Simulation summary

bare Ir(111), C atom (in C7H9Ru; bonded to 2 H and 2 C) of the adsorbed product of the step Ru(EtCp)2 → Ru(EtCp)* + EtCp*, coverage 0.98 per nm² | RPBE ΔSCF on r2SCAN+rVV10 geometries (remark: its lab check passed, but had no case like this; the product may have lower forms) | C 1s BE (vs. E_F, one-point calibration to experiment) 284.82 eV
clean Co(0001), C atom (bonded to 3 H and C) of intact adsorbed butanal, coverage 1.19 per nm² | r2SCAN ΔSCF on r2SCAN+rVV10 geometries (remark: its lab check passed, but had no case like this; the hole is probably overscreened in this small cell; a charge-transfer final state, so the main line may lie higher) | C 1s BE (vs. E_F, one-point calibration to experiment) 285.44 eV
pristine p(2×2)-reconstructed Si(100) with buckled dimers, C atom (bonded to 3 H and C; one of 4 alike) of intact adsorbed Zr(NEtMe)4, coverage 0.42 per nm² | r2SCAN ΔSCF on r2SCAN+rVV10 geometries (remark: its lab check passed, but had no case like this; partly dissociated, with a bond stretched by over 18%) | C 1s binding energy (referenced to the vacuum level of the adsorbate-free surface, calibrated to one measured line) 290.28 eV
Ru(0001) with one hcp-bound O atom per four top-layer Ru atoms (2×2 periodicity), C atom (bonded to 2 H, N and C; C-N 1.46 Å, C-C 1.53 Å; one of 5 alike) of intact adsorbed Hf(NEt2)4, coverage 0.57 per nm² | r2SCAN ΔSCF on r2SCAN+rVV10 geometries (remark: its lab check passed, but had no case like this; a charge-transfer final state, so the main line may lie higher) | C 1s BE (vs. E_F, one-point calibration to experiment) 285.42 eV
(0001) face of beta-Si3N4 bearing 6.0 OH and 6.0 NH species per square nanometre, C atom (in C11H24HfN3; bonded to 3 H and N; one of 6 alike) of reacted HfCp(NMe2)3 (turned into C11H24HfN3 (with H from the slab, on O)), coverage 0.67 per nm² | r2SCAN ΔSCF on r2SCAN+rVV10 geometries (remark: its lab check passed, but had no case like this; the surface is metastable, as it has a lower form; other products may be lower) | C 1s binding energy (referenced to the vacuum level of the adsorbate-free surface, calibrated to one measured line) 290.72 eV
amorphous Al2O3 with 7.2 OH per nm², C atom (bonded to H, 2 C and Zr; one of 5 alike) of intact adsorbed ZrCp(NMe2)3, coverage 0.45 per nm² | PBEsol ΔSCF on r2SCAN+rVV10 geometries (remark: its lab check passed, but had no case like this; one small patch, and a learned potential made the glass; the surface is metastable, as it has a lower form; at best metastable, as a reacted form is lower; a bond of the surface opens) | C 1s binding energy (referenced to the vacuum level of the adsorbate-free surface, calibrated to one measured line) 290.29 eV
clean Pt(111), C atom (in C5MoO5; bonded to O, and to 3 Pt of the surface) of reacted Mo(CO)6 (split into C5MoO5 (on Pt) and CO (on Pt)), coverage 0.94 per nm² | RPBE ΔSCF on r2SCAN+rVV10 geometries (remark: its lab check passed, but had no case like this; other products may be lower) | C 1s BE (vs. E_F, one-point calibration to experiment) 285.73 eV
dried amorphous SiO2 substrate with exposed, strained silicon sites and 1.4 × 10¹⁴ free OH groups per cm², C atom (bonded to H and 2 C; C-C 1.37 to 1.44 Å) of intact adsorbed MgCp2, coverage 0.69 per nm² | HSE06 ΔSCF on r2SCAN+rVV10 geometries (remark: its lab check passed, but had no case like this; one small patch, and a learned potential made the glass; the surface is metastable, as it has a lower form; partly dissociated, with a bond stretched by over 18%; at best metastable, as a reacted form is lower) | C 1s binding energy (referenced to the vacuum level of the adsorbate-free surface, calibrated to one measured line) 291.43 eV
clean monoclinic HfO2(001) surface, C atom (in C4H10AlO; bonded to H, O and 2 C) of reacted AlMe2(OiPr) (split into C4H10AlO (on Hf and O) and CH3 (on Hf)), coverage 0.95 per nm² | PBEsol ΔSCF on r2SCAN+rVV10 geometries (remark: its lab check passed, but had no case like this; the surface is metastable, as it has a lower form; other products may be lower) | C 1s binding energy (referenced to the vacuum level of the adsorbate-free surface, calibrated to one measured line) 291.97 eV
bare Si0.5Ge0.5(100) in the p(2×2) buckled-dimer reconstruction, C atom (in CH3; bonded to 3 H, and to Ge of the surface) of reacted InMe3 (split into CH3In (on Ge and Si), CH3 (on Ge) and CH3 (on Si)), coverage 0.82 per nm² | HSE06 ΔSCF on r2SCAN+rVV10 geometries (remark: its lab check passed, but had no case like this; one random arrangement of the alloy; other products may be lower) | C 1s binding energy (referenced to the vacuum level of the adsorbate-free surface, calibrated to one measured line) 289.02 eV
(001)-oriented anatase TiO2 after surface hydroxylation (4.7 × 10¹⁴ terminal OH groups/cm²), C atom (in C3H6O; bonded to O and 2 C, and to O of the surface) of reacted acetone (turned into C3H7O2 (with OH from the slab, on Ti)), coverage 0.78 per nm² | PBEsol ΔSCF on r2SCAN+rVV10 geometries (remark: the real surface's full reconstruction is left out; other products may be lower) | C 1s binding energy (referenced to the vacuum level of the adsorbate-free surface, calibrated to one measured line) 293.47 eV
hydroxylated m-ZrO2(-111) at a bridging OH coverage of 4.5 nm⁻², C atom (bonded to 3 H and C) of intact adsorbed Si(nPr)Cl3, coverage 0.75 per nm² | HSE06 ΔSCF on r2SCAN+rVV10 geometries (remark: its lab check passed, but had no case like this; partly dissociated, with a bond stretched by over 18%; at best metastable, as a reacted form is lower; a bond of the surface opens) | C 1s binding energy (referenced to the vacuum level of the adsorbate-free surface, calibrated to one measured line) 289.31 eV
clean Ta(110), C atom (in C4F2; bonded to 2 C, and to 3 Ta of the surface) of reacted hexafluorobutadiene (split into 4 × F (on Ta) and C4F2 (on Ta)), coverage 0.81 per nm² | PBEsol ΔSCF on r2SCAN+rVV10 geometries (remark: its lab check passed, but had no case like this; other products may be lower) | C 1s BE (vs. E_F, one-point calibration to experiment) 283.99 eV
bare Mo(110), C atom (bonded to 2 C and Si, and to Mo of the surface) of intact adsorbed SiPh(OMe)3, coverage 0.65 per nm² | PBEsol ΔSCF on r2SCAN+rVV10 geometries (remark: its lab check passed, but had no case like this) | C 1s BE (vs. E_F, one-point calibration to experiment) 284.16 eV
La2O3(0001) (hexagonal phase, clean surface), C atom (bonded to 2 H, C and S) of intact adsorbed EtSH, coverage 0.83 per nm² | r2SCAN ΔSCF on r2SCAN+rVV10 geometries (remark: its lab check passed, but had no case like this; at best metastable, as a reacted form is lower; a little less sure, as it converged slowly) | C 1s binding energy (referenced to the vacuum level of the adsorbate-free surface, calibrated to one measured line) 290.64 eV
unfunctionalized (10-10) face of ZnO in the wurtzite structure, C atom (in CH3; bonded to 3 H, and to Zn of the surface) of the adsorbed product of the step AlMe2(OiPr) → AlMe(OiPr)* + Me*, coverage 0.75 per nm² | r2SCAN ΔSCF on r2SCAN+rVV10 geometries (remark: its lab check passed, but had no case like this; the product may have lower forms) | C 1s binding energy (referenced to the vacuum level of the adsorbate-free surface, calibrated to one measured line) 287.85 eV
clean Pd(111), C atom (bonded to H and 2 C, and to Pd of the surface) of intact adsorbed acetylacetone (enol), coverage 0.95 per nm² | RPBE ΔSCF on r2SCAN+rVV10 geometries (remark: its lab check passed, but had no case like this) | C 1s BE (vs. E_F, one-point calibration to experiment) 284.14 eV
pristine In0.5Ga0.5As (110) facet, C atom (bonded to 3 H and C) of intact adsorbed acetic acid, coverage 0.69 per nm² | r2SCAN ΔSCF on r2SCAN+rVV10 geometries (remark: its lab check passed, but had no case like this; the alloy is an ordered stand-in) | C 1s binding energy (referenced to the vacuum level of the adsorbate-free surface, calibrated to one measured line) 290.75 eV